1. Ge-doped m-ZrO2 (P21/c), 3.12 cat% Ge, stress-free, one quasi-random Zr31GeO64 cell: r²SCAN+rVV10 effective coordination of Ge atoms 5.6, mean bond length around Ge 1.931 angstrom, effective coordination of Zr atoms 6.6, mean bond length around Zr 2.138 angstrom, effective coordination of O atoms 3.4, mean bond length around O 2.131 angstrom
2. Hf0.5Zr0.5O2 + 6.25 at.% Ge (cation basis), orthorhombic Pbca, antipolar, clamped to the polar phase's (111) plane at +2% biaxial strain, in its own lowest orientation, one quasi-random Hf15Zr15Ge2O64 cell: r²SCAN+rVV10 effective coordination of Ge atoms 5.1, mean bond length around Ge 1.914 angstrom, effective coordination of Hf atoms 6.8, mean bond length around Hf 2.146 angstrom, effective coordination of Zr atoms 6.7, mean bond length around Zr 2.158 angstrom
3. tetragonal P42/nmc ZrO2 with Ge substituting 6.25% of the cations, clamped to the polar phase's (111) plane at 0% biaxial strain, in its own lowest orientation, one quasi-random Zr30Ge2O64 cell: r²SCAN+rVV10 effective coordination of Ge atoms 4.0, mean bond length around Ge 1.799 angstrom, effective coordination of Zr atoms 6.5, mean bond length around Zr 2.143 angstrom, effective coordination of O atoms 3.0, mean bond length around O 2.101 angstrom
4. Ge-doped m-Hf0.5Zr0.5O2 (P21/c), 18.8 cat% Ge, stress-free, one quasi-random Hf13Zr13Ge6O64 cell: r²SCAN+rVV10 (remark: the monoclinic phase is strongly distorted) effective coordination of Ge atoms 4.9, mean bond length around Ge 1.867 angstrom, effective coordination of Hf atoms 6.3, mean bond length around Hf 2.107 angstrom, effective coordination of Zr atoms 6.2, mean bond length around Zr 2.118 angstrom
5. P42/nmc ZrO2 containing 6.25 cation% Ge and non-compensating O vacancies on 1.56% of the O sublattice, stress-free, one quasi-random Zr30Ge2O63 cell: r²SCAN+rVV10 effective coordination of Ge atoms 3.5, mean bond length around Ge 1.872 angstrom, effective coordination of Zr atoms 6.5, mean bond length around Zr 2.143 angstrom, effective coordination of O atoms 3.1, mean bond length around O 2.119 angstrom
6. tetragonal P42/nmc Hf0.5Zr0.5O2 with Ge substituting 3.12% of the cations, stress-free, one quasi-random Zr16Hf15GeO64 cell: r²SCAN+rVV10 effective coordination of Ge atoms 4.0, mean bond length around Ge 1.793 angstrom, effective coordination of Hf atoms 6.5, mean bond length around Hf 2.135 angstrom, effective coordination of Zr atoms 6.7, mean bond length around Zr 2.152 angstrom
7. Ge-doped antipolar orthorhombic ZrO2 (Pbca, 12.5% cation substitution, dopants filling neighboring cation planes one after another, planes normal to the polar-phase b axis), stress-free, Zr28Ge4O64 cell: r²SCAN+rVV10 effective coordination of Ge atoms 5.0, mean bond length around Ge 1.885 angstrom, effective coordination of Zr atoms 6.7, mean bond length around Zr 2.144 angstrom, effective coordination of O atoms 3.2, mean bond length around O 2.098 angstrom
8. aluminum- and germanium-doped Pca2_1 Hf0.5Zr0.5O2 with the two dopants on 6.25% and 3.12% of the cation sites respectively and 1.56% of the O sites vacant for charge compensation, stress-free, one quasi-random Zr15Hf14Al2GeO63 cell: r²SCAN+rVV10 effective coordination of Ge atoms 5.7, mean bond length around Ge 1.899 angstrom, effective coordination of O atoms 3.2, mean bond length around O 2.100 angstrom
9. Ge:ZrO2, monoclinic P21/c, with Ge on 6.25% of cation sites and uncompensated V_O on 3.12% of O sites, stress-free, one quasi-random Zr30Ge2O62 cell: r²SCAN+rVV10 effective coordination of Ge atoms 3.0, mean bond length around Ge 1.963 angstrom, effective coordination of Zr atoms 6.6, mean bond length around Zr 2.136 angstrom, effective coordination of O atoms 3.3, mean bond length around O 2.131 angstrom
10. rutile TiO2/GeO2 (001) superlattice, 3 and 1 cation planes in turn, stress-free, space group Amm2: r²SCAN+rVV10 (remark: not checked against measurements) Ge-site ECoN 6, maximum displacement d_max of Ge from its ideal site 0.01 angstrom, maximum displacement d_max of O from its ideal site 0.05 angstrom
11. Y,Ge-codoped m-Hf0.5Zr0.5O2 (P21/c), 6.25% Y and 3.12% Ge per cation site, compensating V_O on 1.56% of O sites, stress-free, one quasi-random Zr15Hf14Y2GeO63 cell: r²SCAN+rVV10 effective coordination of Ge atoms 4.7, mean bond length around Ge 1.857 angstrom, effective coordination of O atoms 3.3, mean bond length around O 2.122 angstrom
12. tetragonal (P42/nmc) HfO2 with Ge on 18.8% of the cation sites, stress-free, one quasi-random Hf26Ge6O64 cell: r²SCAN+rVV10 (remark: the tetragonal cell is distorted, and is tetragonal only on average) effective coordination of Ge atoms 4.8, mean bond length around Ge 1.851 angstrom, effective coordination of Hf atoms 6.2, mean bond length around Hf 2.110 angstrom, effective coordination of O atoms 2.7, mean bond length around O 2.036 angstrom
13. P42/nmc-phase Hf0.5Zr0.5O2 with 12.5% Al and 6.25% Ge cation substitution, compensated by vacancies on 3.12% of the O sites, stress-free, one quasi-random Hf13Zr13Al4Ge2O62 cell: r²SCAN+rVV10 (remark: the tetragonal cell is distorted, and is tetragonal only on average) effective coordination of Ge atoms 4.2, mean bond length around Ge 1.806 angstrom, effective coordination of O atoms 2.9, mean bond length around O 2.051 angstrom
14. tetragonal P42/nmc Hf0.25Zr0.75O2 with Ge substituting 6.25% of the cations, stress-free, one quasi-random Zr23Hf7Ge2O64 cell: r²SCAN+rVV10 effective coordination of Ge atoms 4.0, mean bond length around Ge 1.798 angstrom, effective coordination of Zr atoms 6.5, mean bond length around Zr 2.141 angstrom, effective coordination of Hf atoms 6.6, mean bond length around Hf 2.137 angstrom
15. tetragonal P42/nmc Hf0.25Zr0.75O2 with Ge substituting 3.12% of the cations, stress-free, one quasi-random Zr24Hf7GeO64 cell: r²SCAN+rVV10 effective coordination of Ge atoms 4.0, mean bond length around Ge 1.793 angstrom, effective coordination of Zr atoms 6.6, mean bond length around Zr 2.149 angstrom, effective coordination of Hf atoms 6.7, mean bond length around Hf 2.144 angstrom
16. P42/nmc Hf0.5Zr0.5O2 containing 6.25 cation% Ge and non-compensating O vacancies on 3.12% of the O sublattice, stress-free, one quasi-random Hf15Zr15Ge2O62 cell: r²SCAN+rVV10 effective coordination of Ge atoms 3.1, mean bond length around Ge 1.960 angstrom, effective coordination of Hf atoms 6.3, mean bond length around Hf 2.124 angstrom, effective coordination of Zr atoms 6.6, mean bond length around Zr 2.141 angstrom
17. Ge-doped rutile TiO2 (1 Ge replacing Ti in 8 formula units), (101) film clamped to the lattice of MoO2, space group P1: r²SCAN+rVV10 (remark: not checked against measurements) Ge-site ECoN 5.5, maximum displacement d_max of Ge from its ideal site 0.11 angstrom, maximum displacement d_max of O from its ideal site 0.13 angstrom
18. tetragonal (P42/nmc) Hf0.5Zr0.5O2 with La on 6.25% of the cation sites, Ge on 3.12% of the cation sites and compensating vacancies on 1.56% of the O sites, stress-free, one quasi-random Zr15Hf14La2GeO63 cell: r²SCAN+rVV10 effective coordination of Ge atoms 4.0, mean bond length around Ge 1.784 angstrom, effective coordination of O atoms 3.2, mean bond length around O 2.130 angstrom
19. Ge-doped rutile TiO2 (1 Ge replacing Ti in 8 formula units), (001) film at +2% biaxial strain, space group P-1: r²SCAN+rVV10 (remark: not checked against measurements) Ge-site ECoN 5.9, maximum displacement d_max of Ge from its ideal site 0.00 angstrom, maximum displacement d_max of O from its ideal site 0.06 angstrom